Computed values

compound; space group; system; theory; remark; result
FeAs2; #58; (110) face, NM calculation; r2SCAN meta-GGA; -; E_surf 1.7 J/m^2
K4PtHf4O12; P-3m1; -; r2SCAN meta-GGA; -; volume 14 Å^3/atom
Co2P; #62; -; r2SCAN+DMFT at 600 K with a fixed double counting; -; resistivity change with the assumed scattering rate scaled by 0.1 66 %
MgTbB5O10; #14; -; HSE06 hybrid DFT; 4f levels left out; calculated energy gap 8.0 eV
trirutile ZnSb2O6; -; -; G0W0@r2SCAN (with r2SCAN's spin-orbit coupling added); -; "calculated smallest direct gap from G0W0 with spin-orbit coupling 3.25 eV; calculated ΔEg (direct minus fundamental, SOC-corrected G0W0) 0.00 eV"
InCl3; #12; -; r2SCAN meta-GGA; -; volume 28 Å^3/atom
MgAlSiBAs4; I-4; -; HSE06 hybrid DFT; -; calculated Eg (direct) 1.45 eV
ZrHfCaN3; #156; wavelength: 555, thickness: 200; PBEsol, from the optical spectrum; -; plasma frequency ωp of the free electrons 3.64 eV